First-principles data

DFT-PBEsol run on Si(111) surface with all other sites capped by H, band of the rock of SiH3 bonded to Si (2 modes per cell) at the reacting site after the step SiH4(g) → SiH3* + H* (at two neighbouring top atoms (bare Si and bare Si)), cell area 1.2 nm² (remark: the product may have lower forms) finished: ω_harm (intensity-weighted mean) = 488 cm-1